{"compound": "NaAuO2", "space_group": "Cmcm", "system": "(100) surface, 9.0 Å film", "method": "HSE06", "conduction band minimum below the vacuum level [eV]": 3.2}
{"compound": "InAl3P3As", "space_group": "Cm", "system": "(010) surface, 4.0 Å film", "method": "N12-SX", "conduction band minimum below the vacuum level [eV]": 3.3}
{"compound": "monoclinic ordered BiSbS1.5Te1.5", "space_group": "P2/m, No. 10", "system": "two-dimensional (2D) nanosheet, 2L", "method": "TASK", "conduction band minimum below the vacuum level [eV]": 4.3}
{"compound": "triclinic CuWO4(110) surface", "system": "10.3 Å slab", "method": "HSE06", "remark": "not the ground state", "conduction band minimum below the vacuum level [eV]": 5.1}
{"compound": "orthorhombic Tl4InI5(010) surface", "space_group": "Immm, No. 71", "system": "10.3 Å slab", "method": "HSE06", "conduction band minimum below the vacuum level [eV]": 2.7}
{"compound": "triclinic ordered PbSnS1.5Te0.5(100) surface", "space_group": "P-1, No. 2", "system": "6.9 Å slab", "method": "r2SCAN+rVV10", "remark": "doubtful: the cells may differ in a second way, such as a distortion that only some of them made, so their differences needn't come from the stated change", "conduction band minimum below the vacuum level [eV]": 4.8}
{"compound": "tetragonal ordered AlP0.8Sb0.2(100) surface", "space_group": "I-4, No. 82", "system": "13.3 Å slab", "method": "PBEsol", "conduction band minimum below the vacuum level [eV]": 4.6}
{"compound": "SrBiF5", "space_group": "C2/c", "system": "(110) surface, 8.4 Å film", "method": "PBEsol", "conduction band minimum below the vacuum level [eV]": 2.0}
{"compound": "HBiSe2O6", "space_group": "Cc", "system": "sheet, 2 layers", "method": "r2SCAN+D3(BJ)", "remark": "doubtful", "conduction band minimum below the vacuum level [eV]": 2.4}
{"compound": "Ca2MnI6", "system": "neutral I vacancy in a sheet, 36-atom cell", "method": "r²SCAN", "conduction band minimum below the vacuum level [eV]": 3.2}
{"compound": "hexagonal Cs2AgAuTe2(11-20) surface", "space_group": "P-6m2, No. 187", "system": "9.5 Å slab", "method": "r²SCAN", "conduction band minimum below the vacuum level [eV]": 2.0}
{"compound": "RhAsS", "space_group": "P213", "system": "(001) surface, 5.8 Å film", "method": "r²SCAN", "conduction band minimum below the vacuum level [eV]": 4.7}
{"compound": "NaN3", "space_group": "R-3m", "system": "(10-10) surface, 7.4 Å film", "method": "HSE12s", "conduction band minimum below the vacuum level [eV]": 2.4}
{"compound": "TbSeO3Cl", "space_group": "Pnma", "system": "(010) surface, 7.0 Å film", "method": "r²SCAN", "conduction band minimum below the vacuum level [eV]": 4.4}
{"compound": "CdCN2", "space_group": "R-3m", "system": "(11-20) surface, 8.8 Å film", "method": "sX-LDA", "conduction band minimum below the vacuum level [eV]": 2.8}
{"compound": "rhombohedral ordered Cd0.2Hg0.4Zn0.4S(11-20) surface", "space_group": "R3m, No. 160", "system": "8.0 Å slab", "method": "PBEsol+D3(BJ)", "conduction band minimum below the vacuum level [eV]": 4.3}
{"compound": "monoclinic W2MoS6", "space_group": "Cm, No. 8", "system": "two-dimensional (2D) nanosheet, 2L", "method": "LDA", "remark": "doubtful", "conduction band minimum below the vacuum level [eV]": 4.4}
{"compound": "tetragonal LiYS2(110) surface", "space_group": "I41/amd, No. 141", "system": "9.5 Å slab", "method": "EV93", "conduction band minimum below the vacuum level [eV]": 2.5}
{"compound": "orthorhombic InCu3O2(110) surface", "space_group": "Cmce, No. 64", "system": "4.6 Å slab", "method": "HSEsol", "conduction band minimum below the vacuum level [eV]": 3.3}
{"compound": "orthorhombic MgLaNO(100) surface", "space_group": "Pca21, No. 29", "system": "8.5 Å slab", "method": "r2SCAN+D3(BJ)-ATM", "conduction band minimum below the vacuum level [eV]": 1.5}
{"compound": "orthorhombic ordered AlP0.5Sb0.5(010) surface", "space_group": "Pmc21, No. 26", "system": "14.2 Å slab", "method": "SCAN+rVV10", "conduction band minimum below the vacuum level [eV]": 4.1}
{"compound": "tetragonal ordered BeSe0.5Te0.5(110) surface", "space_group": "I-42d, No. 122", "system": "11.4 Å slab", "method": "PBEsol+D3", "conduction band minimum below the vacuum level [eV]": 3.7}
{"compound": "monoclinic K2SnBr4(110) surface", "space_group": "C2/m, No. 12", "system": "8.1 Å slab", "method": "HISS", "conduction band minimum below the vacuum level [eV]": 2.5}
{"compound": "monoclinic Tl2ZrSe3(010) surface", "space_group": "P21/m, No. 11", "system": "4.0 Å slab", "method": "HSE06", "conduction band minimum below the vacuum level [eV]": 3.3}